When In₆BiSb₂Te₂Se (C2/m, monoclinic) is calculated with HSE06 (remark: doubtful: the cell and its end members may not have kept one structure), the mixing enthalpy with respect to C2/m In₆Sb₃Te₂Se and C2/m In₆Bi₃Te₂Se is -0.605 meV/atom.